First-principles data

| formula | space group | theory | conduction-band effective mass [mₑ] |
|---|---|---|---|
| CuAlCl4 | Pna21 | r2SCAN+rVV10 | 0.42 |
| CsRbBe2Br6 | C2/c, No. 15 | r2SCAN+rVV10 | 0.43 |